Simulation summary

Hf<sub>5</sub>NbPd<sub>4</sub>Al<sub>6</sub> (Amm2, No. 38) was studied in r²SCAN, where its E<sub>form</sub> equals -0.5 eV per atom.
AuAg6In2 (C2/m) was studied in GGA-PBEsol, where its E<sub>form</sub> equals -0.1 eV per atom.
Within MACE-MPA-0 (machine-learned potential), Zn<sub>3</sub>SiGe<sub>2</sub>P<sub>6</sub> (C2, No. 5) is found to have an E<sub>form</sub> of -0.2 eV per atom.
Within r2SCAN+D3(BJ), Hf<sub>2</sub>ZrTaSe<sub>8</sub> (Pm, No. 6) is found to have an E<sub>form</sub> of -1.4 eV per atom.